DFT results

We ran scalar-relativistic MP2 on the As–Bi pair (neutral atoms, isolated) (lowest-energy electronic solution found, head-on encounter, energy as E$_{CM}$) (remark: not checked against measurements) and found that its minimum interatomic separation R$_{min}$ in a collision at 300 eV is 0.950 angstrom.
We ran scalar-relativistic MP2 on the Si–Rh pair (neutral atoms, isolated) (lowest-energy electronic solution found, head-on encounter, energy as E$_{CM}$) (remark: not checked against measurements) and found that its minimum interatomic separation R$_{min}$ in a collision at 1000 eV is 0.528 angstrom and its minimum interatomic separation R$_{min}$ in a collision at 3000 eV is 0.3581 angstrom.
We ran scalar-relativistic MP2 on the Cr–Ta pair (neutral atoms, isolated) (lowest-energy electronic solution found, head-on encounter, energy as E$_{CM}$) (remark: not checked against measurements; lacks spin-orbit coupling, which matters here; far from CCSD(T), as second order isn't enough) and found that its minimum interatomic separation R$_{min}$ in a collision at 30 eV is 1.211 angstrom.
When the Li–As pair (neutral atoms, isolated) (lowest-energy electronic solution found, head-on encounter, energy as E$_{CM}$) is calculated with scalar-relativistic MP2 (remark: not checked against measurements), the minimum interatomic separation R$_{min}$ in a collision at 1000 eV is 0.2749 angstrom and the minimum interatomic separation R$_{min}$ in a collision at 3000 eV is 0.1635 angstrom.